Pt₅S₄Se₃Te₃ [P1], P_S defect (site 4 of 4), 1 in 8 by DFT (r2SCAN) (remark: doubtful: it includes the strain energy of another functional's geometry) → substitution energy 0.5 eV